Calculated properties

Formula & Symmetry & System & Theory & Remark & Electron effective mass [m₀] & lab value \\
\hline
W3MoS4Se4 & Cm, #8 & +1.6% biaxial strain in the (100) plane & GFN1-xTB (tight binding) & - & 0.81 & - \\
marcasite-type FeP2 & - & +3% biaxial strain in the (001) plane & LDA & doubtful: the gap is so narrow that the bands may be inverted & 0.95 & - \\
tetragonal PbTiO3 & - & - & PBE & doubtful: it relaxed to a cell whose proportions differ from the given one's by over 8% & 0.96 & - \\
cubic SrTiO3 & Pm-3m & +2% biaxial strain in the (001) plane, other dimensions held & LDA & - & 0.56 & SrTiO3 (Pm-3m): electron mass 1.3 m_e (density-of-states, degenerate n-type, Schottky barrier tunnelling) \\